| Compound | Symmetry | Case | Method | Remark | Result |
|---|---|---|---|---|---|
| reaction Cu(dmap)2* → Cu(CH3N(CH3)CH2C(CH3)O)(dmap)* + H* on Al/Cu-terminated θ-CuAl2(101) | - | dmap: 1-dimethylamino-2-propoxide | harmonic transition-state theory on r²SCAN+rVV10//rev-vdW-DF2 | the same calculation in rev-vdW-DF2 missed its lab check on barriers; the barrier may be far too high, as the path may not begin at the reactant's lowest pose; it probably has a faster way to split | log10 of the reactive uptake coefficient per gas-surface collision at T = 300 °C 0.0 |
| β-phase Si3N4(0001) at coverages of 6.0 NH2 nm⁻² and 6.0 NH nm⁻² | - | reaction N-Si(SiCl3)Cl2* + NH2 → N-Si(SiCl3)Cl(NH2)* + Cl (ligand's substitution by a radical; following N-H* + Si2Cl6 → N-Si(SiCl3)Cl2* + HCl; the grafted Si is bonded to one NH of the surface; SiCl3 = trichlorosilyl), 1.50 nm² cell | r²SCAN+rVV10 | - | ε_HOMO of the starting slab relative to the vacuum level -4.96 eV; vacuum-aligned lowest empty level of the slab before the surface reaction -1.58 eV; change in outward dipole moment per cell from the initial surface to the transition state -0.13 e Å; Hirshfeld charge on the reacting Si atom in the transition state 0.33 e |
| pristine (110) facet of Cu | - | ordered monolayer of the phosphonic acid C10H6F17O3P (R-PO(OH)2 → RPO3H* + ½ H2, R = 1H,1H,2H,2H-perfluorodecyl), 3.19 molecules per nm², 2 per cell | BEEF-vdW on rev-vdW-DF2 geometries | this kind of calculation missed its lab check; such changes were mostly too negative; a thicker slab binds a little more weakly | ΔΦ 0.37 eV |
| amorphous form of InGaZnO4 | - | In atom (neighbours O at 2.12, 2.26 and 2.49 Å; H at 1.88 Å; nearest metal Ga at 2.87 Å; 1.88 Å from the defect) with the most spin in its sphere at an O vacancy with one H 2.7 Å away (charge 0; as H on metal; the missing O was bonded to 1 In, 1 Ga and 1 Zn; the metals nearest to the vacant site are In at 2.0 Å, Zn at 2.1 Å, Zn at 2.3 Å, Zn at 3.1 Å and In at 3.2 Å) | r2SCAN meta-GGA | a learned potential made the glass; the structure isn't a minimum in HSE06; it may ionize in a larger cell; this form is never the stable one in HSE06 | integrated s spin density within the atom's PAW sphere 0.143 electrons; p spin population ρp inside the atom's PAW sphere 0.059 electrons; spin-up minus spin-down d occupation in the atom's PAW sphere -0.001 electrons |
| hydroxylated m-HfO2(-111) with 2.3 terminal and 2.3 bridging OH groups per nm² | - | reaction O-H* + O-Zr(C5H5)(NMe2)2* → (O)2Zr(C5H5)(NMe2)* + HNMe2 (later ligand exchange; following O-H* + ZrCp(NMe2)3 → O-Zr(C5H5)(NMe2)2* + HNMe2; the grafted Zr is bonded to two O of the surface), 1.31 nm² cell | RPBE//r²SCAN+rVV10 | not checked against measurements | ΔE to the non-interacting products (reaction energy) -0.09 eV; energy of reaction to the separated products, best of the sites examined -0.45 eV; ΔEr to the adsorbed product state, prior to desorption 0.40 eV; desorption energy E_des (gaseous product) -0.49 eV |
| CHNC on the (111) surface of platinum | - | - | rev-vdW-DF2 | - | net QTAIM charge on the adsorbate -0.18 e; adsorbate-induced work function change, one adsorbate per 1.29 nm² -0.20 eV; highest harmonic vibrational frequency of the adsorbate 3018 1/cm |
| SiH3CH3* → CH3* + SiH3* step on Si-terminated C54 TiSi2(111) at a N(CH3)2 pre-coverage of 3.7 nm⁻² | - | 1.36 nm² cell | r²SCAN+rVV10//rev-vdW-DF2 | the same calculation in rev-vdW-DF2 missed its lab check on clean surfaces' barriers; the layer rearranges into a higher form than its reference, and a lower one may exist | reaction barrier measured from the adsorbed reactant 1.92 eV; reverse activation energy relative to the separately adsorbed products 1.54 eV; ETS − E(gas-phase reactant) 1.63 eV |
| hydrogen-passivated (2×1) reconstruction of the germanium (001) surface, outside the reaction site | - | reaction SiH2Cl2(g) → SiH2Cl* + Cl* (dissociative adsorption; SiH2Cl goes to the P atom and Cl to the Ge atom) at the two atoms of one dimer (bare Ge and bare P), 2.56 nm² cell | HSE06-D3(BJ)//r²SCAN+rVV10 with a ωB97M-V cluster correction | not checked against measurements | binding energy before reaction (negative if bound) -0.52 eV; reaction energy from separated reactants to product -0.31 eV |
| elementary step SiCl4* → SiCl3* + Cl* on δ-phase Ni2Si(100) in the b < a < c axis setting (Ni termination) with Si pre-adsorbed at 15.3 per nm² | - | 1.05 nm² cell | optB88-vdW//rev-vdW-DF2 | not checked against measurements | reaction energy relative to isolated adsorbed species, without coadsorbate interactions -0.92 eV |
| m-zirconium oxide | - | magnesium substituting for zirconium neighboring nitrogen substituting for oxygen, charge 0, spin 1/2, on the O site with 3 Zr at a mean 2.09 Å, about C1 symmetry, nucleus: Zr with 7 O at 2.06 to 2.28 Å, 3.02 Å from the atom with the most spin | r²SCAN on HSE06 geometries | the isotropic part is numerically unsure by about 3 MHz; the isotropic part lacks core polarization; in a test radical the isotropic part was over 25% off the all-electron value | a_iso(⁹¹Zr) -13.9 MHz |
| antipolar orthorhombic (Pbca) HfO2 with La on 3.12% of the cation sites and H on 1.56% of the anion sites | - | stress-free, one quasi-random Hf31LaO63H cell | DFT-LDA | not checked against measurements | smallest of the three pseudocubic lattice parameters 4.967 Å; length of the middle pseudocubic axis 5.019 Å; longest cell edge in the pseudocubic setting 5.186 Å |
| hexagonal gallium mononitride | P6_3mc | Se substituting for N at a c-type threading screw dislocation (TSD), Burgers vector [0001], line along [0001], lowest core structure found, one defect per 10.4 Å of line | HSE06 on r²SCAN geometries | the same calculation in r2SCAN missed its lab check in Si | defect–dislocation binding energy at EF = EV + 1.36 eV, positive for attraction 2.20 eV; defect–dislocation binding energy at EF = EV + 3.07 eV, positive for attraction 3.28 eV |